Simulation summary

| formula | space group | case | theory | remark | result |
|---|---|---|---|---|---|
| corundum (aluminium oxide) | - | Ga replacing Al neighboring Cu at an interstitial site, charge +2, spin 1/2, about C1 symmetry, nucleus: Cu with 6 O at 1.90 to 2.04 Å and 2 Al at 2.24 to 2.25 Å, part of the defect and with the most spin | r2SCAN on HSE06 geometries | not checked against measurements | quadrupole coupling eQVzz/h of ⁶³Cu -110 MHz |
| ordered Hf₀.₅Zr₀.₅O₂ | #7 | Ga replacing Hf neighboring Ga replacing Hf, polar orthorhombic phase, Hf and Zr in alternate (001) planes, charge -1, spin 1/2, about C1 symmetry, nucleus: Zr with 7 O at 2.03 to 2.29 Å, 2.19 Å from the atom with the most spin | DD-PBE0 on HSE06 geometries | this charge is never the stable one | net spin on the atom (in its Voronoi cell) -0.008 electrons |
| amorphous Ga-Zn-O with Ga:Zn = 5:1 | - | O atom (bonded to 3 Ga; 2.38 Å from the defect) at interstitial H (charge -1; as H on metal; nearest metals Ga at 1.6 Å, Ga at 1.7 Å, Ga at 2.8 Å, Ga at 3.0 Å and Ga at 3.1 Å) | DFT-r2SCAN | not checked against measurements; a learned potential made the glass; usually not the lowest form at this charge; without the cell's charged background, about 0.2 eV higher per unit of positive charge; with the core hole its sign may differ | initial-state O 1s binding-energy shift (relative to its element's mean in the defect-free film) -0.46 eV; initial-state O 1s binding-energy shift (relative to the same atom without the defect) -0.44 eV |
| (110) face of silicon with one hydrogen atom chemisorbed on every outermost atom | - | reaction Si-H* + Si2Cl6 → Si-Si(SiCl3)Cl2* + HCl (ligand exchange on a hydrogen-ended surface; SiCl3 = trichlorosilyl), computational cell spanning 1.25 nm^2 | r2SCAN+rVV10 | its k-points omit Γ, so the gap may be too wide | highest occupied level of the slab (before the step, relative to vacuum) -5.31 eV; lowest unoccupied level of the slab (before the step, relative to vacuum) -3.23 eV; highest occupied level of the slab (after the step, with any gaseous product gone, relative to vacuum) -5.78 eV |
| polar orthorhombic (Pca21) ZrO₂ | - | film constrained in plane to the (011) net of the polar phase, biaxially strained by -3%, in its own energetically favored orientation | r2SCAN+rVV10 | not checked against measurements | shortest edge of the pseudocubic cell 5.071 Å; middle edge of the pseudocubic cell 5.075 Å; longest edge of the pseudocubic cell 5.113 Å |
| bare a-HfO₂ modified by 2:1 Br-for-O replacement (0.8/nm²) | - | recoil ejection of HfBr from the surface, collective kick of the HfBr unit (shared ligands in) along the surface normal, outward, 5 Hf–O and 1 Br–Hf bonds to the surface, Hf at −1.65 Å relative to the highest atom, 1.19 nm² cell, 0 K | PBEsol on r2SCAN geometries | not checked against measurements; a learned potential made the glass | frozen-atom removal energy (to take neutral HfBr far away with every atom frozen) 20.59 eV |
| reaction of Si(NHSiH₃)₃-NH₂ (cluster model of silicon nitride) with HO₂⁻ in water that cleaves the Si-N bond of the cluster while leaving the O-O bond of HO₂⁻ intact | - | associative attack at 1 molar etchant, with 3 more water molecules included explicitly | LC-ωPBE-D3(BJ)/SMD//B3LYP-D4 | this method missed its lab check; in ωB97M-V/SMD it lies below a neighboring minimum, so is no barrier from that side | Gibbs energy of the third transition state relative to the separated reactants (Si-N breaks, 25 °C) 15.7 kJ/mol |
| polar orthorhombic (Pca21) HfO₂ with Y on 6.25% of the cation sites and compensating vacancies on 1.56% of the O sites | - | +2% biaxially strained (001) film, disorder represented by a single Hf₃₀Y₂O₆₃ SQS, concerted polarization flip, polar and spacer layers exchanging roles | r2SCAN+rVV10 | - | volume per cation site (at the transition state) 34.74 Å³; calculated band gap (at the transition state) 3.89 eV |
| zero-bias junction of FE Hf₀.₅Zr₀.₅O₂(001) (Pca2_1) with Ti-terminated TiN(111) on both sides | - | 8 cation planes thick, ordered alloy, rock-salt TiN strained to fit the film, abrupt single-domain model, polarization counted from cubic fluorite, with Sc in place of all the outermost cations and 1/2 O removed for each outermost cation at its top interface, at the top electrode | PBEsol with a finer k-mesh on r2SCAN+rVV10 geometries | the same calculation in r2SCAN+rVV10 missed its lab check; a band edge may be pinned at the Fermi level; electrons in the film probably pin an interface's barrier; includes any change in the interface's bonding | change in the electron barrier on polarization switching (pointing away from the electrode minus toward it) 1.45 eV |
| reaction SiH₂I₂* → SiH₂I* + I* on Si-terminated PtSi(011) (axes b < a < c) precovered with 15.8 Si per nm² | - | periodic surface cell of 1.58 square nanometres | rev-vdW-DF2 | the search may have missed a lower arrangement of the layer | Si-I distance in the transition state (breaking bond) 2.61 Å; magnitude of the transition state's imaginary frequency (rigid slab) 29 cm-1; net Bader charge on the adsorbate in the transition state -0.13 e; zero-point correction to the forward barrier -0.03 eV |
| wurtzite gallium mononitride | - | Si replacing Ga neighboring a Ga vacancy defect, spin-polarized, total moment 1 μB at charge state +1 and 2 μB at charge state 0 | DFT-HSE06 | the spin is unsure; may be a broken-symmetry spin state | mass-weighted displacement ΔQ between the charge states (+1/0) 1.82 amu^½ Å; largest displacement of an atom between the charge states (+1/0) 0.17 Å |
| hydroxylated α-cristobalite SiO₂(101) (single silanols, 4.9 OH/nm²) | - | band of the symmetric Hf-O stretch of O bonded to C and Hf (one mode per cell) at the reacting site after the step O-Hf(OMe)3* → O-HfH(OMe)2* + H2C=O (earlier: Hf(OMe)4 monomer binds at O-H and loses OMe as MeOH), slab model with a cell area of 1.6 nm² | DFT-PBEsol | such values missed their lab check in r2SCAN+rVV10; another conformer than in r2SCAN+rVV10; the product may have lower forms; less sure, as it couples to atoms that were held | harmonic wavenumber 486 cm-1 |